Computed values

Within HSE06, Sc6Mg2BO [No. 225] is found to have a calculated band gap of 0.00 eV.
Ca3SeC3 [Cmmm] was studied in PBEsol, where its calculated band gap equals 0.32 eV.